Simulation summary

Q: What does DD-PBE0 on HSE06 geometries give for S at the N position neighboring Be at the Al position in aluminum nitride (spin-1/2 center with charge +1, near-Cs symmetry)?
A: The total spin population on the Al atoms is 0.01 electrons, the total spin population on the Be atoms is 0.01 electrons, the total spin population on the N atoms is 0.94 electrons and the total spin population on the S atoms is 0.04 electrons.